Computed values

1. bare Cu(111) versus amorphous HfO2 with 6.7 OH per nm², initial uptake of tetrakis(tert-butoxo)hafnium after the inhibitor pyridine (100 Pa; a layer with a one-molecule gap in each cell wherever it stays), precursor at 10 Pa: transition-state theory on optB88-vdW//r2SCAN+rVV10 (no better than guessing on published processes) (remark: r2SCAN+rVV10 missed its lab check on sticking probabilities; first steps on ideal surfaces, not a film's selectivity; one patch of a glass that a learned potential made; this approach missed its lab check on selectivity; uptake on Cu(111) is rough) log10 of the Cu(111)/HfO2 uptake rate ratio at 150 °C -0.5